Calculated properties

Compound  Symmetry  System  Method  Result
h-BN  P63/mmc, No. 194  uniaxially strained by -2.4% along [1-100], zero transverse strain  rev-vdW-DF2  mean distance to the closest neighbouring atom 1.423 angstrom; smallest first-neighbour distance of boron 1.423 angstrom; maximum first-shell B–neighbour separation r_max 1.436 angstrom
CoNi2Al3  P4/mmm  +6.75% shear strain between [100] and [001]  PBE  average DOS within approximately ±0.2 eV of the Fermi level 0.476 states/eV per atom; energy relative to the unstrained structure 22.92 meV atom⁻¹; shear component of the stress tensor 9.052 GPa